Calculated properties

GGA-PBEsol run on Nb3TaAs2P2 in No. 8, (010) facet, thickness t = 5.1 Å finished: E_vac − E_F = 4.57 eV